Bi7FeAl8(BO3)16 [C2, No. 5], (11-1) surface plane; r²SCAN (remark: may be polar); surface energy 0.96 J/m²
Sc6Ga2O [P-3m1, No. 164], (10-10) surface plane; r2SCAN+rVV10; surface energy 1.50 J/m²
pirquitasite (Ag2ZnSnS4) [I-4, No. 82], (110) surface plane; r2SCAN+rVV10; surface energy 0.76 J/m²
Na3Ag3W2O6F6 [R-3], (01-15) surface; r2SCAN+rVV10 (remark: perhaps lowered by a distortion); surface energy 0.70 J/m²
BaZnIn [C2/m, No. 12], (001) surface plane; r²SCAN; surface energy 0.36 J/m²
Mg2PdCu3 [R-3m, No. 166], (21-31) surface plane; r²SCAN; surface energy 1.42 J/m²
Ta4AlC3 [P63/mmc, No. 194], (10-10) surface plane; r²SCAN; surface energy 2.17 J/m²
NaNbO3 [R3c, No. 161], (01-15) surface plane; r²SCAN; surface energy 1.03 J/m²
MgXe7I8F56 [C2/m], (10-1) surface; r2SCAN+rVV10 (remark: perhaps lowered by a distortion); surface energy 0.34 J/m²
Zr2CuGa3 [Cm, No. 8], (111) surface plane; r²SCAN; surface energy 1.59 J/m²
Cd2Al2O5 [R3m, No. 160], (10-11) surface plane; r²SCAN; surface energy 0.48 J/m²
Hg8Cd3WTe12 [P1], (10-1) surface; r2SCAN+rVV10 (remark: perhaps lowered by a distortion); surface energy 0.32 J/m²
GdCo2Ni2B [Cmmm, No. 65], (021) surface plane; r²SCAN; surface energy 2.00 J/m²
Ba24MnSi7O40 [I-4m2, No. 119], (110) surface plane; r²SCAN; surface energy 0.79 J/m²
honeycomb Na2IrO3, (131) surface plane; r²SCAN; surface energy 0.95 J/m²
Fe5Ge [C2/m, No. 12], (010) surface plane; r²SCAN; surface energy 2.11 J/m²
HoIn [Pm-3m, No. 221], (211) surface plane; GGA-PBEsol; surface energy 1.13 J/m²
L11 NiCu, (0001) surface plane; r²SCAN; surface energy 1.89 J/m²
Mn3Ni12Sb [P4/mmm], (114) surface; r²SCAN; surface energy 1.93 J/m²
Ge5Se7 [C2/m, No. 12], (001) surface plane; r2SCAN+rVV10; surface energy 0.22 J/m²
PtBe8Ge7As16 [I-4, No. 82], (103) surface plane; r²SCAN; surface energy 0.99 J/m²
Ge3TeSe2 [P3m1, No. 156], (10-12) surface plane; r2SCAN+rVV10; surface energy 0.35 J/m²
Rh4GeSb3 [Pm, No. 6], (101) surface plane; r²SCAN; surface energy 1.20 J/m²
Ir2Si [Pnma, No. 62], (011) surface plane; r²SCAN; surface energy 2.33 J/m²